First-principles data

r2SCAN+rVV10 gives YSBr (Pmmn) a shear modulus of 17 GPa and a Young's modulus of 43 GPa.
r2SCAN+rVV10 predicts that the thorium germanide ThGe2 (Cmmm) has a shear modulus of 56 GPa and a Young's modulus of 142 GPa.
r2SCAN+rVV10 gives Ag16Hg7TiSn8Se8S24 (Cm) a shear modulus of 11 GPa and a Young's modulus of 32 GPa.
r2SCAN+rVV10 gives the yttrium bismuth selenide Y4BiSe2 (Cmcm) a shear modulus of 29 GPa and a Young's modulus of 76 GPa.